Crystal	Space group	System	Functional	Remark	Defect formation energy [eV]
HfSnS2Se2	P2/m	neutral Sn interstitial, 24-atom cell, from the pure elements	PBE+D3(BJ)	-	-0.20
monoclinic ordered Sn0.5Ge0.5Si2N4	Pm	neutral N vacancy (site 6 of 8), vs. pure elements, 28 atoms/cell	GGA-PBE	doubtful	4.75
trigonal GaBPAs	P3m1	neutral Ga self-interstitial, vs. pure elements, 36 atoms/cell	r2SCAN meta-GGA	-	2.47
AsSbSTe2	-	neutral antisite Sb on the Te sublattice (3-fold site) in a sheet, in-plane strain ε_xx = ε_yy = +1.6%, 35 atoms per cell, elemental reference states	GGA-PBE	-	0.39
In3AlSb4	P3m1	neutral Al interstitial, 32-atom cell, from the pure elements	GGA-PBEsol	doubtful	1.09
2H-CuInO2	P63/mmc	neutral H interstitial, 32-atom cell, from the pure elements	PBE+D3	doubtful: it includes the strain energy of another functional's geometry	0.60
orthorhombic ordered Hf0.25Zr0.5Ti0.25O2	Cmm2	neutral antisite Ti on the Zr sublattice (site 1 of 2), vs. pure elements, 24 atoms/cell	MACE-MPA-0 (machine-learned potential)	-	1.13
rhombohedral TiSi4C5	R3m	neutral antisite Si on the Ti sublattice, vs. pure elements, 40 atoms/cell	GGA-PBEsol	-	-0.31
hexagonal MgTe	P6422	neutral Mg vacancy, magnesium-rich, 24 atoms/cell	DFT-LDA	doubtful	3.45
monoclinic ordered In0.6Ga0.4P0.6As0.4	Cm	neutral Ga vacancy (next to 3 As and 1 P), vs. pure elements, 30 atoms/cell	GGA-PBEsol	doubtful	3.48
MgZn5S6	Cm	neutral S vacancy (site 1 of 6), 36-atom cell, from the pure elements	PET-OMat-S+D3(BJ) (machine-learned potential)	-	3.94
MAX-phase Ti2CGe	-	neutral Ti vacancy, vs. pure elements, 32 atoms/cell	PET-OMAD-S (machine-learned potential)	-	5.11
Ga3AlAs4	P3m1	neutral As vacancy (site 4 of 4), 32-atom cell, from the pure elements	DFT-LDA	doubtful: it includes the strain energy of another functional's geometry	3.19
trigonal CdZn2S3	P3m1	neutral S vacancy (site 6 of 6), vs. pure elements, 36 atoms/cell	GGA-PBE	-	3.08
trigonal Se	P3221	neutral vacancy, vs. pure elements, 27 atoms/cell	GGA-PBEsol	doubtful	1.23
rhombohedral Fe2O3	R-3c	neutral Fe vacancy, iron-rich, 40 atoms/cell	GGA-PBE	doubtful	1.18